Calculated properties

amorphous InGaZnO4, In atom (bonded to 6 O and 1 H; to 6 O without the defect; 1.93 Å from the defect) at interstitial H (charge -1; as H on metal; nearest metals Zn at 1.7 Å, In at 1.9 Å, Zn at 2.4 Å, In at 3.1 Å and Ga at 3.5 Å) by r2SCAN meta-GGA (remark: not checked against measurements; a learned potential made the glass; usually not the lowest form at this charge; without the cell's charged background, about 0.2 eV higher per unit of positive charge; with the core hole its sign may differ) => initial-state contribution to the In 1s binding energy shift from the average over In atoms in the defect-free film -0.04 eV, change in the atom's initial-state In 1s binding energy on introducing the defect -0.07 eV